Calculations on Hf substituting for Ta in TaPd2 [Immm] (1 in 9) with DFT (r2SCAN) yield a unit-cell edge length a of 2.925 Å, a b-axis length of 3.791 Å, a c-axis lattice parameter of 8.480 Å, an average distance from the dopant site to its 12 nearest neighbors of 2.832 Å and a volumetric strain based on volume per atom of 0.896 %.

Calculations on an Ag dopant on a Cd site (Ag_Cd) (site 2 of 2) in Cd1 Mg1 Se2 [Cm, #8] (1 in 8) with DFT (r2SCAN) yield a unit-cell edge length a of 14.18 Å, a b-axis length of 4.225 Å, a c-axis lattice parameter of 7.419 Å, an average distance from the dopant site to its 4 nearest neighbors of 2.629 Å and a volumetric strain based on volume per atom of -0.464 %.